Computed values

r2SCAN gives Mg3Ni2Pd4Sb3 (Imm2) a mean distance from Ni to its 8 nearest neighbours of 2.742 Å.
PBEsol gives Fe6Co3Ni (Amm2, No. 38) a mean distance from Ni to its 8 nearest neighbours of 2.424 Å.
r2SCAN predicts that Ca6NiPd2In3 (Cmmm) has a mean distance from Ni to its 8 nearest neighbours of 3.024 Å.
r2SCAN gives Fe6Co2NiSi3 (Imm2, No. 44) a mean distance from Ni to its 8 nearest neighbours of 2.441 Å.